Computed values

a-HfO$_2$ between two W(110) contacts (6.2 extra O/nm²), W atom (bonded to 2 O at 2.14 to 2.23 Å and 6 W at 2.60 to 3.35 Å; in the electrode's outer plane) in a stack; PBEsol ΔSCF on r2SCAN geometries (remark: atoms' shifts narrowly missed their lab check; one small model of the interface; the stack has a lower, rebuilt form); core-level W 4f7/2 binding energy (from the Fermi level, calibrated to one measured line): 31.41 eV; core-level W 4f binding-energy shift (relative to the mean line inside the electrode): 0.28 eV; initial-state part of the W 4f shift (relative to the mean line inside the electrode): 0.41 eV; final-state (screening) part of the W 4f shift (relative to the mean line inside the electrode): -0.13 eV
p(2×2)-O/Ir(111) (0.25 ML, fcc hollow), Cl atom (in Cl2P; bonded to P) of reacted PCl3 (split into Cl2P (on Ir and O) and Cl (on Ir)), coverage 0.98 per nm²; r2SCAN+rVV10 (remark: other products may be lower); bond length Cl-P: 2.01 Å; height above the adsorbate-free surface's top heavy atom: 2.7 Å
(001)-oriented SrRuO$_3$/P4mm-PbTiO$_3$/SrRuO$_3$ heterostructure with RuO$_2$-terminated electrodes under short-circuit boundary conditions, 9 cation planes thick, ending in PbO, cubic perovskite SrRuO3 strained to fit the film, abrupt single-domain model, planes counted from the interface that the polarization points away from; r2SCAN+rVV10 (remark: not checked against measurements); density of states at the Fermi level in cation plane 7: 0.0026 per eV per cation; density of states at the Fermi level in cation plane 8: 0.015 per eV per cation; density of states at the Fermi level in cation plane 9: 0.074 per eV per cation
bare Ru(0001) slab, reaction Ru(tmm)(CO)3 → C7H5O3Ru* + H* (by C-H scission; Ru(tmm)(CO)3 = tricarbonyl(trimethylenemethane)ruthenium) at a full inhibitor layer of hexanethiol (bound by HexSH → C6H13S* + ½ H2; 5.7 per nm²), 1.57 nm² cell, gas at 10 Pa; transition-state theory on rev-vdW-DF2//r2SCAN+rVV10 (remark: not checked against measurements; from a constrained structure, not a true saddle; the inhibitors move aside, over an unknown barrier; with estimated vibrations); log10 of the rate constant of the reaction from the adsorbed state in s⁻¹ (250 °C): -26.8
Σ29 (423)[11-2] coincidence site lattice symmetric tilt boundary in fcc copper; RPBE (remark: not checked against measurements); work of separation: 1.79 J/m²
amorphous In-Zn oxide (In:Zn = 1:1), Zn atom (bonded to 4 O; to 5 O without the defect; 2.53 Å from the defect) at an O vacancy (charge +2; the missing O was bonded to 3 In and 2 Zn; nearest metals In at 2.0 Å, In at 2.4 Å, Zn at 2.5 Å, Zn at 2.7 Å and In at 2.7 Å); r2SCAN (remark: such values missed their lab check; a learned potential made the glass); quadrupole coupling C_Q of ⁶⁷Zn: 11.9 MHz; field-gradient asymmetry η: 0.51
gas-phase ion-pair formation e⁻ + SiH3(OiPr) → SiH2(OiPr)⁺ + H⁻ + e⁻; CCSD(T)//ωB97X-D3(BJ) (remark: not checked against measurements); thermochemical threshold energy at 0 K: 9.97 eV
a-InGaZnO$_4$, In atom (bonded to 5 O; 3.59 Å from the defect) at an O vacancy (charge +2; the missing O was bonded to 2 In, 1 Ga and 1 Zn; nearest metals In at 2.3 Å, In at 2.3 Å, Zn at 2.5 Å, Ga at 2.9 Å and Ga at 3.2 Å); HSE06 on r2SCAN geometries (remark: such values missed their lab check, which had only other elements; a learned potential made the glass); quadrupole coupling C_Q of ¹¹⁵In: 278 MHz
a-SiO$_2$ with 4.1 OH/nm², etch step (*O)2Si(OH)2 + H2O(g) + H2O(g) → (*O)Si(OH)3 + *OH + H2O(g) (H2O breaking the Si-O back bond, with a second H2O as the proton's relay), at a site where one Si atom starts bonded to O at 1.60, O at 1.63, O at 1.64, O at 1.64 Å, 1.45 nm² cell; r2SCAN+rVV10 (remark: this method missed its lab check on barriers; a higher saddle may lie on the way; one patch of a glass that a learned potential made; one site of one small amorphous model; the surface is metastable, as it has a lower form); activation barrier (from the adsorbed state): 1.09 eV; transition-state energy (relative to the separated reactants): -0.23 eV
gaseous Au(N2), name: (dinitrogen)gold; ωB97X-D3(BJ); Au-N distance (center to ligand): 3.332 Å
bixbyite indium(III) oxide, O–O defect pair ($\mathrm{O_{i}}$–$\mathrm{O_{i}}$), charge 0, C1 symmetry, local vibrational mode: the highest of 2, mainly a stretch of O-O; r2SCAN (remark: its lab check passed, but had no case like this); isotope shift of the harmonic wavenumber (¹⁸O in place of ¹⁶O at both of the defect's O): -24.8 cm-1; isotope shift of the harmonic wavenumber (¹⁸O in place of ¹⁶O at an O 1.49 Å from the defect's O): -26.6 cm-1
monoclinic zirconium dioxide, Re-for-Zr substitution (ReZr), in its lowest form at each charge; DD-r2SCAN (remark: the supercell may bias an open shell's anisotropy; not checked against measurements); lowest principal value of the elastic dipole (positive if it expands the crystal) (charge +2, Fermi level at the valence band top): -14.2 eV; middle principal value of the elastic dipole (positive if it expands the crystal) (charge +2, Fermi level at the valence band top): -6.6 eV; highest principal value of the elastic dipole (positive if it expands the crystal) (charge +2, Fermi level at the valence band top): -3.5 eV
the reaction Ru(tmm)(CO)3(g) + 6 Al(C2H5)3(g) → RuAl6(s) + CH3C(CH2)CH3(g) + 10 C2H4(g) + 8 C2H6(g) + 3 CO(g), tmm: trimethylenemethane; CCSD(T) with measured sublimation enthalpies and rev-vdW-DF2's formation energy of the solid; reaction enthalpy at 298 K: 0.43 eV
LaF$_3$(0001) surface, reaction La(OCH3)* + 2 F* → La vacancy + LaF2(OCH3)(g) at a top La atom (originally bonded to 9 F), 1.33 nm² cell; rev-vdW-DF2//r2SCAN+rVV10 (remark: not checked against measurements); desorption energy of the etch product: 5.42 eV
gaseous AlBr3, name: aluminium tribromide; CCSD(T)//ωB97X-D3(BJ); vertical ionization energy: 10.95 eV; adiabatic ionization energy: 10.55 eV
β-Ga2O3 (space group C2/m), Mg on Ga's site, charge +1, spin 1, on the Ga site with 6 O at a mean 2.00 Å, about C1 symmetry, nucleus: Ga with 4 O at 1.81 to 1.90 Å, 4.58 Å from the atom with the most spin; PBEsol on HSE06 geometries (remark: the isotropic part lacks core polarization); isotropic ⁶⁹Ga hyperfine coupling a: -24.7 MHz; axial ⁶⁹Ga hyperfine coupling b (A∥ = a + 2b): -0.57 MHz
Mo(110) with one threefold-site O atom per two top-layer Mo atoms (2×1 periodicity), C atom (bonded to O and 2 C; one of 2 alike) of intact adsorbed acetylacetone (enol), coverage 0.89 per nm²; r2SCAN ΔSCF on r2SCAN+rVV10 geometries (remark: its lab check passed, but had no case like this; at best metastable, as a reacted form is lower); core-level C 1s binding energy (from the Fermi level, calibrated to one measured line): 285.97 eV
the aqueous cleavage of the Si-Si bond of Si(OH)2F-SiH3 (a cluster model of silicon) by HF2⁻, 3 further explicit waters, etchant at 1 mol/L, associative path; ωB97M-V/SMD//B3LYP-D4 (remark: this method missed its lab check); Gibbs energy of the reactant complex relative to the separated reactants (25 °C): 10.0 kJ/mol; Gibbs energy of the first transition state relative to the separated reactants (Si-F forms, 25 °C): 22.7 kJ/mol; Gibbs energy of the first intermediate relative to the separated reactants (adduct, 25 °C): 7.9 kJ/mol; Gibbs energy of the second transition state relative to the separated reactants (Si-Si breaks, 25 °C): 62.3 kJ/mol; Gibbs energy of the second intermediate relative to the separated reactants (with the bond broken and a new group on the center, 25 °C): 38.1 kJ/mol; Gibbs energy of the product complex relative to the separated reactants (25 °C): -129.2 kJ/mol
cristobalite-like germanium diselenide (space group #122), Zn interstitial defect ($\mathrm{Zn_{i}}$); DD-RSH-CAM (remark: this charge state isn't settled); distance from the Zn atom to its nearest neighbour, Se (charge +2): 2.52 Å; distance from the Zn atom to its nearest neighbour, Se (charge 0): 2.46 Å
hydroxylated α-Al2O3(0001), with 15.3 bridging OH per nm², surface Al atom (bonded to 5 O, and to F of the adsorbate; 1.3 Å below the adsorbate-free surface's top heavy atom) beside reacted PF5 (split into F4HOP (with OH from the slab, with no bond to the surface) and F (on Al)), coverage 0.73 per nm²; PBEsol ΔSCF on r2SCAN+rVV10 geometries (remark: its lab check passed, but had no case like this; its calibration, in a metal, may not carry over; other products may be lower); core-level Al 2p3/2 binding energy (from the vacuum level of the adsorbate-free surface, calibrated to one measured line): 77.79 eV
amorphous In-Ga-Zn oxide (In:Ga:Zn = 1:2:1), O atom (neighbours Ga at 1.91 Å (which has 3 O), Zn at 1.94 Å (4 O), Zn at 1.99 Å (4 O), In at 2.31 Å (6 O); 2.91 Å from the defect) at an O vacancy (charge +1; the missing O was bonded to 2 In and 1 Ga; nearest metals Ga at 1.9 Å, In at 2.2 Å, In at 2.3 Å, Zn at 2.9 Å and In at 3.7 Å); r2SCAN (remark: not checked against measurements; a learned potential made the glass; this form is never the stable one in HSE06); isotropic ¹⁷O hyperfine coupling: -51.1 MHz; principal ¹⁷O hyperfine value (smallest in size): -40.5 MHz; principal ¹⁷O hyperfine value (middle in size): -40.7 MHz; principal ¹⁷O hyperfine value (largest in size): -72.1 MHz
Mo(CO)₂ + NO dissociation channel of the isolated Mo(CO)₂(NO) molecule; CCSD(T)//ωB97X-D3(BJ) (remark: not checked against measurements; some of this molecule's thresholds have a large triples correction; spin-contaminated; a ground state's spin is unsure); bond dissociation energy at 0 K: 2.85 eV
TaN/Al$_{0.75}$Sc$_{0.25}$N/TaN stack in short circuit ((0001)-oriented wurtzite film, Ta-terminated (111) electrodes), 8 cation planes thick, ordered alloy with zigzag chains of the rarer cation, rock-salt TaN strained to fit the film, abrupt single-domain model, planes counted from the interface that the polarization points away from; r2SCAN+rVV10 (remark: not checked against measurements; an electrode reconstructed); out-of-plane polar cation-anion offset in cation plane 1: 0.54 Å; out-of-plane polar cation-anion offset in cation plane 2: 0.56 Å; out-of-plane polar cation-anion offset in cation plane 3: 0.55 Å; out-of-plane polar cation-anion offset in cation plane 4: 0.55 Å; out-of-plane polar cation-anion offset in cation plane 5: 0.55 Å; out-of-plane polar cation-anion offset in cation plane 6: 0.55 Å
m-Hf$_{0.5}$Zr$_{0.5}$O$_2$ (space group P21/c) with substitutional La at 3.12% and Y at 3.12% of cation sites plus charge-compensating vacancies at 1.56% of O sites, stress-free, one quasi-random Hf15Zr15LaYO63 cell; HSE06 (remark: not checked against measurements); mean optical permittivity: 4.34
Si(100)-(2×1), with one H on each dimer atom versus amorphous SiO2 with 4.1 OH per nm², initial uptake of MoCl5 after the inhibitor trimethoxy(propyl)silane (100 Pa; a layer with a one-molecule gap in each cell wherever it stays), precursor at 10 Pa; transition-state theory on rev-vdW-DF2//r2SCAN+rVV10 (no better than guessing on published processes) (remark: this method missed its lab check on sticking probabilities; first steps on ideal surfaces, not a film's selectivity; one patch of a glass that a learned potential made; the slab has a lower form; this approach missed its lab check on selectivity; uptake on SiO2 may be too low); log10 of the uptake rate on H-terminated Si over that on SiO2 (250 °C): -2.9; log10 of the uptake rate on H-terminated Si over that on SiO2 (400 °C): -2.1; log10 of the uptake rate on H-terminated Si over that on SiO2 (550 °C): -1.6
unimolecular decomposition of ReOCl$_3$(g) to ReOCl$_2$(g) and Cl(g); PBE0-D3(BJ)//ωB97X-D3(BJ) (remark: not checked against measurements); bond dissociation energy at 0 K: 3.22 eV
gaseous SnEt, name: ethyltin; B2GP-PLYP-D3(BJ)//ωB97X-D3(BJ) (remark: not checked against measurements); vertical ionization energy: 6.67 eV; adiabatic ionization energy: 6.65 eV; vertical electron affinity: 0.85 eV; adiabatic electron affinity: 0.89 eV; anion vertical detachment energy: 0.91 eV
zinc(II) oxide, N–Zn defect pair ($\mathrm{N_{O}}$–$\mathrm{Zn_{i}}$), charge +2, spin 1/2, about C1 symmetry; PBEsol on HSE06 geometries; net spin on all the N atoms: 0.41 electrons; net spin on all the O atoms: 0.41 electrons; net spin on all the Zn atoms: 0.18 electrons
tetragonal (P42/nmc) ZrO2 with uncompensated vacancies on 6.25% of the O sites, stress-free, Zr32O60 cell; r2SCAN (remark: the same calculation in r2SCAN+rVV10 missed its lab check); mean static permittivity (at fixed strain): 48.5; lowest principal static permittivity (at fixed strain): 19.1; middle principal static permittivity (at fixed strain): 62.8; highest principal static permittivity (at fixed strain): 63.6
bare monoclinic HfO2(-111), C atom (in C4H12NSi; bonded to 3 H and C; one of 3 alike) of reacted SiH2(NHtBu)2 (split into C4H12NSi (on Hf and O) and C4H10N (on Hf)), coverage 0.76 per nm²; r2SCAN ΔSCF on r2SCAN+rVV10 geometries (remark: its lab check passed, but had no case like this; other products may be lower); core-level C 1s binding energy (from the vacuum level of the adsorbate-free surface, calibrated to one measured line): 290.44 eV
β-Si3N4(0001) with 6.0 NH2 and 6.0 NH per nm², band of the rock of NH2 bonded to Si (one mode per cell) at the reacting site after the step N-H* + SiMe2(NMe2)2 → N-SiMe(NMe2)2* + CH4, 1.5 nm² cell; rev-vdW-DF2 (remark: not checked against measurements; the product may have lower forms); infrared intensity (per cell, field normal to the surface): 3.2 km/mol
atomic I adsorbed on Ru/Si-terminated CsCl-type RuSi(110); detailed balance with unit sticking on rev-vdW-DF2 (remark: this method missed its lab check on binding energies); log10 of the desorption rate constant in s⁻¹ (200 °C): -14.7; log10 of the desorption rate constant in s⁻¹ (300 °C): -9.7; log10 of the desorption rate constant in s⁻¹ (400 °C): -6.2